Computed values

DFT-PBEsol gives an Ag_In center in LaInAl (No. 157) (1 out of 9) a density of states within about 0.4 eV of the Fermi level of 0.642 states/eV per atom.